Task: estimate the r²SCAN+rVV10 result for a loss peak (mostly the O-H stretch of weakly hydrogen-bonded OH bonded to Si; the lower in wavenumber of 2 such) in the infrared difference spectrum (after less before, reacting groups only, field normal to the surface, 20 cm-1 line width) of the step O-H* + O-HfCl3* → (O)2HfCl2* + HCl (earlier: HfCl4 binds at O-H and loses Cl as HCl) on amorphous SiO$_{2}$ with 4.1 OH/nm² (A$_{cell}$ = 1.5 nm²) (remark: not checked against measurements; one small patch, and a learned potential made the glass; the product may have lower forms).
Answer: IR intensity loss per cell (equivalent single line of the same peak height) 130 km/mol